Calculated properties

We ran r²SCAN+rVV10 on germanium (100) covered by arsenic telluride (100) and found that its work per unit area to separate the interface into two free surfaces is 0.77 J m⁻², its d_min (film–substrate) is 2.34 Å and its dipole potential step across the interface is -0.31 eV.
When a copper dialuminide contact on cadmium sulfide (10-10) is calculated with r²SCAN with HSE06 band edges (remark: this method failed its lab check), the electron barrier height is 0.01 eV and the hole barrier height is 2.16 eV.
We ran r²SCAN+rVV10 with HSE06 band edges on P63/mmc Ta3AlC2(0001) on Fddd RuGa2(001) (remark: this method failed a lab check: a barrier's change between two metals on one substrate) and found that its electron barrier height is 0.68 eV and its hole barrier height is -0.09 eV.
When germanium nitride (10-10) with an indium (101) overlayer is calculated with r²SCAN+rVV10 with HSE06 band edges (remark: this method failed a lab check: a barrier's change between two metals on one substrate), the electron barrier height is 2.11 eV and the hole barrier height is 1.71 eV.
When iridium oxide (100) covered by trigonal silicon nitride (10-10), which rearranged is calculated with r²SCAN+rVV10 (remark: carriers leaked into the film; this method missed its lab check), the clamped-ion relative permittivity of the film in the thickness direction is 4.07.
We ran r²SCAN+rVV10 with HSE06 band edges on KErS2 (10-14) on top of tin selenide (111) [Cmcm] (remark: 4f levels left out) and found that its valence band offset Ev(KErS2) − Ev(SnSe) is -1.43 eV and its conduction band offset Ec(KErS2) − Ec(SnSe) is 1.28 eV.
We ran DFT-r2SCAN on ZrN on SiGe(001) and found that its interface energy is 1.59 J m⁻².
When a Ti3C2Cl2 contact to monolayer MoSSe (Se side down) is calculated with r²SCAN+rVV10 with HSE06 band edges (remark: this method failed a lab check: a barrier's change between two contacts, against spectra), the electron barrier height is 0.999 eV and the hole barrier height is 0.948 eV.
We ran r²SCAN+rVV10 on gold (111) covered by titanium disilicide (111) [Fddd] and found that its work per unit area to separate the interface into two free surfaces is 2.03 J m⁻², its d_min (film–substrate) is 2.34 Å and its contact potential is -0.70 eV.
When scandium oxysulfide (0001) covered by Co2FeGa (111) is calculated with r²SCAN+rVV10 (remark: this method failed a lab check: work of separation), the work per unit area to separate the interface into two free surfaces is 1.22 J m⁻².
We ran r²SCAN+rVV10 on the barium fluoride (111)–nickel monoaluminide (110) interface (remark: this method failed a lab check: a work of adhesion's change between two substrates) and found that its reversible work per unit area to separate the interface into two free surfaces is 0.77 J m⁻², its adhesion energy Wad (capped at twice the metal's surface energy) is 0.77 J m⁻² and its contact angle (CA) is 128 deg.
When TaPd2 on Si(111) is calculated with r²SCAN with HSE06 band edges (remark: this method failed its lab check), the electron barrier height is 0.60 eV and the hole barrier height is 0.52 eV.